First-principles data

1. UCrAgS$_{4}$ (Imma): r2SCAN mean atoms-in-molecules (AIM) charge on Ag 0.48 e, mean atoms-in-molecules (AIM) charge on Cr 1.40 e, mean atoms-in-molecules (AIM) charge on U 2.12 e, mean atoms-in-molecules (AIM) charge on S -1.00 e
2. C$_{29}$H$_{28}$O$_{4}$ (I$\bar{4}$): r2SCAN+rVV10 shifted to the HSE06 gap long-wavelength index of refraction 1.69, electronic dielectric constant 2.85, refractive index at a wavelength of 589 nm 1.73, birefringence Δn at long wavelengths 0.022, birefringence Δn at 589 nm 0.024, Abbe number (ν$_{d}$) 25
3. Zn$_{2}$EuSi$_{2}$O$_{7}$ (Cmcm): r2SCAN net magnetic moment μ 0.0 μ_B/atom
4. SmTlTe$_{2}$ (R$\bar{3}$m): r2SCAN+rVV10 principal component of the electric field gradient at the thallium site -2.62 ×10²¹ V/m², EFG asymmetry parameter η at the Tl site 0.00, principal component of the electric field gradient at the tellurium site 3.24 ×10²¹ V/m², EFG asymmetry parameter η at the Te site 0.00
5. Ti$_{6}$CrS$_{12}$ (C2/m): r2SCAN bulk modulus 53 GPa
6. magnesium sulfite (P2$_{1}$/c): r2SCAN mean atoms-in-molecules (AIM) charge on Mg 1.79 e, mean atoms-in-molecules (AIM) charge on S 2.62 e, mean atoms-in-molecules (AIM) charge on O -1.47 e
7. ferrous hydroxychloride (C2/m): r2SCAN+U ⟨V$_{Bader}$⟩(Fe) 10.3 Å3, ⟨V$_{Bader}$⟩(O) 15.2 Å3, ⟨V$_{Bader}$⟩(H) 2.6 Å3, ⟨V$_{Bader}$⟩(Cl) 28.1 Å3
8. In$_{4}$Au$_{4}$La$_{3}$ (Immm): r2SCAN calculated band-gap energy (incl. SOC) 0.00 eV
9. C$_{12}$H$_{13}$CuN$_{3}$O$_{6}$ (P$\bar{1}$): r2SCAN+rVV10 calculated VBM–CBM gap 1.6 eV
10. Rh4BiSb12 (Im-3): r2SCAN Rh 4d orbital occupancy per atom 8.4, barycentre of the filled part of the Rh 4d band referenced to the Fermi energy -3.00 eV, Bi 6s orbital occupancy per atom 1.9, barycentre of the filled part of the Bi 6s band referenced to the Fermi energy -10.97 eV, Bi 6p orbital occupancy per atom 2.9, barycentre of the filled part of the Bi 6p band referenced to the Fermi energy -2.57 eV
11. C$_{2}$H$_{6}$Ag$_{2}$N$_{12}$ (C2/c): r2SCAN+rVV10 C44 8.2 GPa, C55 7.6 GPa, C66 6.5 GPa, C15 -0.2 GPa, C25 -0.1 GPa, C35 1.2 GPa
12. HgK$_{2}$RbF$_{6}$ (P2$_{1}$/c): r2SCAN Rb 4p orbital occupancy per atom 6.0, normalized first moment of the occupied Rb 4p projected density of states about the VBM -8.06 eV, K 3p orbital occupancy per atom 6.0, normalized first moment of the occupied K 3p projected density of states about the VBM -10.66 eV, Hg 5d orbital occupancy per atom 9.5, normalized first moment of the occupied Hg 5d projected density of states about the VBM -5.09 eV